Calculated properties

When a Zn atom (bonded to 4 O; 3.82 Å from the defect) at an O vacancy with one H 4.0 Å away (charge -1; as H on metal; the missing O was bonded to 2 Ga and 2 Zn; the metals nearest to the vacant site are Ga at 1.3 Å, Zn at 1.8 Å, Zn at 2.1 Å, Zn at 3.2 Å and Zn at 3.4 Å) in a-GaZnO (Ga:Zn = 1:1) is calculated with HSE06 on r2SCAN geometries (remark: such values missed their lab check; a learned potential made the glass; metals trap two of the electrons; the sign means little, as η is near 1), the QCC C_Q for Zn-67 is 11.2 MHz. When a Zn atom (bonded to 4 O at 1.91 to 2.06 Å) (the highest in coupling of 3 such) in amorphous Ga-Zn oxide (Ga:Zn = 1:2) (defect-free, quenched sample 4) is calculated with LAK on r2SCAN geometries (remark: such values missed their lab check; a learned potential made the glass), the QCC C_Q for Zn-67 is 21.7 MHz. We ran LAK on r2SCAN geometries on a Zn atom (bonded to 4 O; 2.90 Å from the defect) at an O vacancy (charge 0; the missing O was bonded to 2 In and 2 Zn; nearest metals In at 1.5 Å, In at 2.0 Å, Zn at 2.5 Å, Zn at 2.9 Å and Zn at 3.0 Å) in amorphous In-Zn oxide (In:Zn = 1:3) (remark: such values missed their lab check; a learned potential made the glass; includes a lasting rearrangement of the glass) and found that its QCC C_Q for Zn-67 is -16.7 MHz. When a Zn atom (bonded to 4 O; 3.68 Å from the defect) at an O vacancy (charge 0; the missing O was bonded to 3 In and 1 Zn; nearest metals In at 2.2 Å, In at 2.3 Å, Zn at 2.4 Å, Zn at 3.2 Å and Zn at 3.2 Å) in amorphous In-Ga-Zn-O (In:Ga:Zn = 2:1:3) is calculated with LAK on r2SCAN geometries (remark: such values missed their lab check; a learned potential made the glass; it may ionize in a larger cell; includes a lasting rearrangement of the glass), the QCC C_Q for Zn-67 is -20.3 MHz. When a Zn atom (bonded to 4 O; 3.71 Å from the defect) at an O vacancy (charge +2; the missing O was bonded to 4 Zn; nearest metals Zn at 1.7 Å, Zn at 2.4 Å, Zn at 2.7 Å, Zn at 2.9 Å and In at 3.1 Å) in a-InZnO (In:Zn = 1:5) is calculated with HSE06 on r2SCAN geometries (remark: such values missed their lab check; a learned potential made the glass; includes a lasting rearrangement of the glass), the QCC C_Q for Zn-67 is 19.5 MHz. We ran r2SCAN meta-GGA on a Zn atom (bonded to 4 O; 3.94 Å from the defect) at an O vacancy holding one H (charge +1; as H on metal; the missing O was bonded to 1 Ga and 3 Zn; nearest metals Ga at 1.7 Å, Zn at 2.0 Å, Zn at 2.3 Å, Zn at 2.4 Å and Zn at 3.4 Å) in amorphous Ga-Zn oxide (Ga:Zn = 1:5) (remark: such values missed their lab check; a learned potential made the glass) and found that its QCC C_Q for Zn-67 is -19.3 MHz and its EFG asymmetry parameter η is 0.48. We ran HSE06 on r2SCAN geometries on a Zn atom (bonded to 4 O; 3.39 Å from the defect) at interstitial H (charge -1; as H on metal; nearest metals Zn at 1.6 Å, In at 2.2 Å, Zn at 2.4 Å, Zn at 3.1 Å and In at 3.3 Å) in a-InZnO (In:Zn = 1:2) (remark: such values missed their lab check; a learned potential made the glass; usually not the lowest form at this charge) and found that its QCC C_Q for Zn-67 is 18.3 MHz.